Calculated properties

Y3Cu [Pnma]
functional: r2SCAN meta-GGA
mean net atomic charge of Y from Bader analysis: 0.85 e
mean net atomic charge of Cu from Bader analysis: -2.54 e

Rb₃Ag₂CaF₉ [P-3m1]
functional: r2SCAN meta-GGA
electron DOS effective mass: 5.9 m₀
effective density of states in the conduction band at 300 K: 3.6e+20 cm⁻³
energy difference from the first conduction band to the next with the same spin: 0.02 eV
hole mass: 2.6 m₀
valence band DOS mass: 5.1 m₀
effective density of states in the valence band at 300 K: 2.9e+20 cm⁻³

Th2Hg [I4/mcm]
functional: r2SCAN meta-GGA
Th 6d orbital occupancy per atom: 3.1
Th 6d-band center vs. E_F (occupied states): -1.26 eV
Th 5f orbital occupancy per atom: 0.4
Th 5f-band center vs. E_F (occupied states): -0.77 eV
Hg 5d orbital occupancy per atom: 9.8
Hg 5d-band center vs. E_F (occupied states): -7.78 eV

Ti2AgSn [P4/mmm]
functional: r2SCAN meta-GGA
Fermi-level density of states: 0.29 per eV per atom

Sr₄Hf₃SnO₁₂ [P-1], 119Sn Mössbauer spectrum
functional: r2SCAN meta-GGA
δ_IS (Sn, rel. to CaSnO₃ or SnO₂): 0.04 mm/s
quadrupole splitting (QS) at the Sn site: -0.07 mm/s
V_zz at the Sn nucleus: 0.83 ×10²¹ V/m²
quadrupole asymmetry parameter for tin: 0.54

CaCu₂S₂ [P-3m1]
functional: r2SCAN meta-GGA
unsigned quadrupole coupling constant (QCC) of Cu: 5.38 MHz
highest nuclear quadrupole resonance frequency of copper: 2.69 MHz
V_zz at the S nucleus: -0.138 ×10²¹ V/m²
quadrupole asymmetry parameter for sulfur: 0.00
unsigned quadrupole coupling constant (QCC) of S: 0.232 MHz
highest nuclear quadrupole resonance frequency of sulfur: 0.116 MHz

BaBiO(AsO4) [P-1]
functional: GW (G0W0@r²SCAN)
theoretical smallest valence-to-conduction band separation at the same k-point: 5.65 eV
quasiparticle weight at the valence band maximum: 0.79
Z(CBM): 0.83
theoretical electronic band gap E_g with SOC included: 5.32 eV
theoretical direct band gap with SOC: 5.32 eV

Sr₃SbBO₃ [P6₃/mmc]
functional: r2SCAN meta-GGA
in-plane (ab) electron effective mass: 0.69 m₀
conduction-band effective mass along c: 1.8 m₀